HSE06 + spin-orbit coupling predicts that the junction between MgSe and InAs, pseudomorphic on InAs₀.₇₅P₀.₂₅(110) (remark: this method failed a lab check: barrier for electrons) has an electron barrier from the first layer into the second of -1.20 eV.